DFT results

| compound | symmetry | system | theory | remark | result |
|---|---|---|---|---|---|
| cubic diamond (carbon) | - | Sn_C–Sn_C | HSE06 | Sn_C–Sn_C(+2) may not be converged; Sn_C–Sn_C(+1) may not be converged | transition level ε(2+/+) measured from the VBM 1.07 eV; transition level ε(2+/+) measured down from the CBM 4.24 eV |
| Ge2SiO6 | C2/c | F on O's site, site 8f at 0.1 0.17 0.16 | HSE06 | - | transition level ε(+/0) measured from the VBM 3.73 eV; transition level ε(+/0) measured down from the CBM 2.17 eV; transition level ε(0/-) measured from the VBM 4.18 eV; transition level ε(0/-) measured down from the CBM 1.72 eV |
| PtIn6Ge2O9 | Fm-3m | H_i center | r²SCAN with HSE06 band edges | - | transition level ε(+/-) measured from the VBM 2.22 eV; transition level ε(+/-) measured down from the CBM 0.33 eV |
| bixbyite scandium sesquioxide | - | Al_Sc–Mg_Sc | r2SCAN | - | transition level ε(0/-) measured from the VBM 0.33 eV |
| SrNb4O11 | P6_322 | V_Sr center | HSE06 | - | transition level ε(2+/2-) measured from the VBM 1.38 eV; transition level ε(2+/2-) measured down from the CBM 2.82 eV |
| diamond cubic elemental silicon | - | C_Si–C_i | HSE06 | at or just beyond a band edge in HSE06 | transition level ε(+/0) measured from the VBM -0.06 eV; transition level ε(+/0) measured down from the CBM 1.21 eV |
| lanthanum fluoroselenide (LaSeF) | P6_3/mmc | Se_F center | DD-RSH-CAM | - | transition level ε(3+/2+) measured from the VBM 0.74 eV; transition level ε(3+/2+) measured down from the CBM 2.32 eV; transition level ε(2+/+) measured from the VBM 0.78 eV; transition level ε(2+/+) measured down from the CBM 2.28 eV; transition level ε(+/-) measured from the VBM 1.88 eV; transition level ε(+/-) measured down from the CBM 1.18 eV |
| beta-gallium sesquioxide | C2/m | Ca_Ga–Zn_Ga | HSE06 | the host may rearrange around Ca_Ga–Zn_Ga(+1) | transition level ε(+/0) measured from the VBM 0.52 eV; transition level ε(+/0) measured down from the CBM 3.66 eV |
| MgHgCd2Se4 | I-42m | Cd on Mg's site | HSE06 | - | transition level ε(2+/0) measured from the VBM 0.00 eV; transition level ε(2+/0) measured down from the CBM 1.60 eV |
| La2GeI2 | R-3m | N_Ge center | r²SCAN+rVV10 with HSE06 band edges | - | transition level ε(+/0) measured from the VBM 0.69 eV; transition level ε(+/0) measured down from the CBM 0.02 eV |
| YAg2GaS4 | P1 | Nd_Y center, site 1a at 0.86 0.08 0.44 | r²SCAN with HSE06 band edges | 4f levels left out | transition level ε(+/0) measured from the VBM 0.12 eV; transition level ε(+/0) measured down from the CBM 1.64 eV |
| La2MoO6 | I4_1/acd | Mo_La center | HSE06 | - | transition level ε(3+/2+) measured from the VBM 2.28 eV; transition level ε(3+/2+) measured down from the CBM 1.72 eV; transition level ε(2+/+) measured from the VBM 2.56 eV; transition level ε(2+/+) measured down from the CBM 1.44 eV; transition level ε(+/0) measured from the VBM 3.38 eV; transition level ε(+/0) measured down from the CBM 0.62 eV |
| Mg2Si | Fm-3m | Li on Mg's site | DD-RSH-CAM | - | transition level ε(0/-) measured from the VBM 0.03 eV; transition level ε(0/-) measured down from the CBM 0.52 eV |
| Mg2ZnS3 | Cc | V_S center, site 4a at 0.38 0.08 0.13 | r²SCAN with HSE06 band edges | - | transition level ε(2+/0) measured from the VBM 2.20 eV; transition level ε(2+/0) measured down from the CBM 1.90 eV; transition level ε(0/-) measured from the VBM 3.72 eV; transition level ε(0/-) measured down from the CBM 0.38 eV; transition level ε(-/2-) measured from the VBM 3.97 eV; transition level ε(-/2-) measured down from the CBM 0.13 eV |
| MgGa4O7 | C2/c | interstitial O | HSE06 | - | transition level ε(-/2-) measured from the VBM 3.07 eV; transition level ε(-/2-) measured down from the CBM 1.43 eV |
| Cu2CdSnS4 | Pmn21 | Dy on Cd's site | HSE06 | 4f levels left out | transition level ε(+/0) measured from the VBM 1.12 eV; transition level ε(+/0) measured down from the CBM 0.01 eV |
| monoclinic dysprosium sesquioxide | C2/m | N_O center, site 2a at 0 0 0 | r²SCAN with HSE06 band edges | further charges may be stable; 4f levels left out | transition level ε(3+/0) measured from the VBM 1.30 eV; transition level ε(3+/0) measured down from the CBM 4.26 eV; transition level ε(0/-) measured from the VBM 2.04 eV; transition level ε(0/-) measured down from the CBM 3.52 eV |
| strontium magnesium tetrafluoride (SrMgF4) | Cmc2_1 | V_F center, site 4a at 0 0.47 0.39 | DD-RSH-CAM | - | transition level ε(+/0) measured from the VBM 10.58 eV; transition level ε(+/0) measured down from the CBM 2.79 eV; transition level ε(0/-) measured from the VBM 11.01 eV; transition level ε(0/-) measured down from the CBM 2.36 eV |
| beta-ZnP2 | P21/c | S on P's site, site 4e at 0.38 0.57 0.72 | r²SCAN with HSE06 band edges | - | transition level ε(+/0) measured from the VBM 0.57 eV; transition level ε(+/0) measured down from the CBM 0.88 eV; transition level ε(0/-) measured from the VBM 1.07 eV; transition level ε(0/-) measured down from the CBM 0.38 eV |
| ZnBeGe2N4 | I-4 | Li_Zn center | r²SCAN with HSE06 band edges | further charges may be stable | transition level ε(0/-) measured from the VBM 0.63 eV; transition level ε(0/-) measured down from the CBM 3.20 eV |
| Be2Sn2As3P | C2 | H_i center | HSE06 | - | transition level ε(+/-) measured from the VBM 0.92 eV; transition level ε(+/-) measured down from the CBM 0.44 eV |
| BaZrN2 | P4/nmm | V_N center, site 2c at 0.25 0.25 0.68 | r²SCAN with HSE06 band edges | further charges may be stable | transition level ε(2+/+) measured from the VBM 1.18 eV; transition level ε(2+/+) measured down from the CBM 0.89 eV; transition level ε(+/0) measured down from the CBM 0.00 eV |
| HgCd3Te4 | P-4m2 | Cd vacancy, site 2f at 0.5 0.5 0.25 | r²SCAN+rVV10 with HSE06 band edges | - | transition level ε(2+/0) measured from the VBM 0.16 eV; transition level ε(2+/0) measured down from the CBM 0.95 eV; transition level ε(0/-) measured from the VBM 0.32 eV; transition level ε(0/-) measured down from the CBM 0.80 eV; transition level ε(-/2-) measured from the VBM 0.34 eV; transition level ε(-/2-) measured down from the CBM 0.77 eV |
| molybdenite (moly disulfide) | P6_3/mmc | C_S–Se_S | HSE06 | C_S–Se_S(-1) has its parts in two layers; C_S–Se_S(-2) has its parts in two layers | transition level ε(-/2-) measured from the VBM 1.41 eV; transition level ε(-/2-) measured down from the CBM 0.03 eV |